DFT results

Within DFT-HSE06, an In monovacancy near the interface of Al₂O₃-capped, As-terminated In₀.₅Ga₀.₅As(001) (5.4 Å into the In₀.₅Ga₀.₅As from interface 2, lower As-terminated (001) In₀.₅Ga₀.₅As surface against Al₂O₃, 4 As nearest neighbours) (remark: one site in one model; one charge is only metastable; this method missed its lab check) is found to have a vertical charge transition level above the In₀.₅Ga₀.₅As VBM (charge -2 → -3) of 1.15 eV, a reorganisation energy released in charge state -3 after vertical charge transition from -2 of 0.41 eV, a vertical charge transition level above the In₀.₅Ga₀.₅As VBM (charge -3 → -2) of 0.46 eV, a reorganisation energy released in charge state -2 after vertical charge transition from -3 of 0.27 eV and an offset ΔQ of the potential energy minima in the configuration coordinate diagram, -2/-3 of 5.6 amu^½ Å.